DFT results

Within ωB97M-V/SMD//B3LYP-D4, the aqueous cleavage of the Ge-Ge bond of Ge(OH)F2-GeH3 (a cluster model of germanium) by F⁻ (3 further explicit waters, etchant at 1 mol/L, associative path) (remark: this method missed its lab check; the change with temperature is unreliable; B3LYP-D4 and ωB97M-V disagree, so the saddle may be misplaced; ωB97M-V's barriers for Ge and SiGe are far above those from measured etch rates) is found to have a ΔG‡(80 °C, largest rise from reactants or any earlier minimum) of 152.0 kJ/mol and a log10 of the Eyring rate constant per bond (s⁻¹) at 80 °C and 1 M etchant of -9.6.